Calculated properties

PET-OMAD-S (machine-learned potential) predicts that Y2AgSi (Fm-3m) has a ΔH_f of -0.53 eV atom⁻¹.
DFT-HSE06 gives BaSrLaRuO6 (R3) (remark: not the ground state) a density ρ of 6.164 g/cm3, a ⟨d_NN⟩ of 2.126 Å, a unit-cell parameter a of 6.042 Å, a lattice constant c of 14.34 Å, an avg. distance from Ba to its 9 NNs of 2.891 Å and an avg. distance from Sr to its 9 NNs of 2.851 Å.